HISS gives substitutional Ge on the Si site complexed with substitutional C on the Si site in beta-trisilicon tetranitride (total magnetic moment 1 μB for q = +1 and 0 μB for q = 0, metastable configuration at q = 0) (remark: one vibration describes it poorly; from an extrapolated curve; such barriers missed their lab check, and real ones can be far lower) a classical capture barrier from the configuration-coordinate curves (hole capture at charge 0) of 0.14 eV and a Marcus capture barrier (hole capture at charge 0) of 0.04 eV.
HISS predicts that substitutional C on the O site in monoclinic zirconium(IV) oxide (at the O site with 3 Zr neighbors (average distance 2.09 Å), spin moment 2 μB in the +2 charge state and 1 μB in the +1 charge state, with the +1 charge state in a metastable structure) (remark: one charge is never the lowest (negative U); the spin is unsure) has a mass-weighted displacement ΔQ between the charge states (+2/+1) of 2.00 amu^½ Å and a largest displacement of an atom between the charge states (+2/+1) of 0.12 Å.
optB88-vdW//rev-vdW-DF2 gives Ni(CH2CHCH2)2 on nickel-terminated δ-Ni2Si(100) (axes b < a < c) with a pre-existing iodine coverage of 4.8 atoms per nm² (simulation cell of 1.05 nm² in the surface plane) (remark: the same calculation in rev-vdW-DF2 missed its lab check on clean surfaces; close to its periodic image, so may depend on the cell's size) an adsorption energy (negative if bound) of -1.21 eV.
optB88-vdW//rev-vdW-DF2 gives the elementary step CHCHC* + * → CHC* + CH* on Si-terminated Mo5Si3(110) (remark: not checked against measurements) a reaction energy (each species adsorbed separately) of 0.08 eV.
DFT-HSE06 gives substitutional Be on the C site in 4H-carborundum (4H polytype, charge -1, spin 1/2, on the quasi-cubic site of C, about Cs symmetry, nucleus: Si with 3 C at 1.90 to 1.91 Å and 1 Be at 1.97 Å, 1.97 Å from the atom with the most spin, mean of 2 alike) (remark: the isotropic part lacks core polarization) a principal ²⁹Si hyperfine value (smallest in size) of 24.8 MHz, a principal ²⁹Si hyperfine value (middle in size) of 24.9 MHz and a principal ²⁹Si hyperfine value (largest in size) of 27.1 MHz.
RPBE//rev-vdW-DF2 predicts that MoOBr(ads) → MoBr(ads) + O(ads) on tetragonal MoSi2(110) (Mo/Si termination) (remark: the saddle has no imaginary mode on a rigid slab) has an activation barrier from the adsorbed reactant of 1.36 eV.
r2SCAN + Kubo-Greenwood on PBEsol geometries predicts that randomly placed Re atoms on Ni sites in nickel monoaluminide (space group Pm-3m) (c = 2.8/100 per lattice site, or 6% relative to Ni sites only, static ions, directional average) has a residual resistivity of 24.1 μΩ cm and a residual resistivity per defect concentration of 8.5 μΩ cm per % of sites.
r2SCAN ΔSCF on r2SCAN+rVV10 geometries gives a Xe atom (bonded to Hf of the surface) of reacted XeF2 (split into Xe (on Hf) and 2 × F (on Hf)) on clean monoclinic HfO2(001) surface (areal coverage of 0.95 per square nanometer) (remark: not checked against measurements; the surface is metastable, as it has a lower form; other products may be lower) a core-level Xe 3d5/2 binding-energy shift (relative to Xe bonded to 2 F in gaseous XeF2) of -3.93 eV, an initial-state part of the Xe 3d5/2 shift (relative to Xe bonded to 2 F in gaseous XeF2) of -2.76 eV and a final-state (screening) part of the Xe 3d5/2 shift (relative to Xe bonded to 2 F in gaseous XeF2) of -1.17 eV.
rev-vdW-DF2 gives Ir(C2H4)2Cp adsorbed on Si-terminated IrSi(011) (axes b < a < c) (remark: this method missed its lab check) a formation energy (against Ir(C2H4)2Cp(g)) of -1.80 eV.
DFT-PBEsol predicts that randomly placed Cl atoms on Cu sites in CuAl intermetallic (space group C2/m) (Cu-site fraction 12%, overall site fraction 6.0/100) (remark: the lattice partly rebuilt itself on relaxing) has a root-mean-square displacement of the atoms from their lattice sites of 0.48 Å and a largest principal strain against the perfect crystal at equal volume (in any cell, uncertain by up to 2 points) of 2.1 %.
HSE06 on r2SCAN geometries predicts that an O atom (bonded to 2 In and 2 Ga; 3.43 Å from the defect) at an O vacancy (charge +2; the missing O was bonded to 2 In and 1 Ga; nearest metals In at 2.2 Å, In at 2.2 Å, Ga at 2.9 Å, In at 3.1 Å and Ga at 3.2 Å) in amorphous indium gallium oxide with an atomic In:Ga ratio of 2:1 (remark: such values missed their lab check; a learned potential made the glass; the sign means little, as η is near 1) has a quadrupole coupling C_Q of ¹⁷O of -1.99 MHz.
RPBE//rev-vdW-DF2 predicts that the reaction Co(tmeda)Cl2* → Co(CH3N(CH3)CH2CHN(CH3)CH3)Cl2* + H* on Si-terminated CoSi2(111) precovered with 8.1 H per nm² (1.49 nm² cell, tmeda: tetramethylethylenediamine) (remark: the layer has a lower arrangement that the search missed; the barrier may be too low, as DFT didn't follow the whole path) has an energy of the transition state relative to the gas-phase reactant of 1.30 eV.